Simulation summary

Within rev-vdW-DF2, ZrSeTe in No. 10 (remark: doubtful: it relaxed to a cell whose proportions differ from the given one's by over 8%) is found to have a mean atomic volume of 28 Å³/atom.

intermetallic Ag3CuAl4 in No. 47 was studied in MS2, where its mean atomic volume equals 16 Å³/atom.

PdCo3SiGe3 in Cm was studied in MACE-MPA-0 (machine-learned potential), where its mean atomic volume equals 14 Å³/atom.

Within rVV10, HfMoS2Te2 in No. 156 is found to have a mean atomic volume of 24 Å³/atom.